Fe7Pd intermetallic (space group Im-3m, no. 229) | r2SCAN | volume per atom 12.3 Å³ per atom